First-principles data

G0W0 from PBEsol gives TiGa$_{3}$ in I4/mmm (start: PBEsol) a G0W0/PBEsol hot-electron lifetime at 2 eV of 5.7 fs, a PBEsol+G₀W₀ inelastic mean free path (IMFP) of 2 eV electrons of 1.9 nm, a hole lifetime at 2 eV (G0W0 on PBEsol) of 8.8 fs, a hot-hole inelastic scattering length at 2 eV by G0W0 starting from PBEsol of 5.8 nm and a PBEsol+G₀W₀ inelastic mean free path (IMFP) of 5 eV electrons of 1.0 nm.